At the PBEsol level, Ca3Zn (Cmcm) shows a bulk modulus B of 23 GPa.
According to PBEsol, tetragonal Re2Ta2W3 (I4/mmm) has a bulk modulus B of 310 GPa.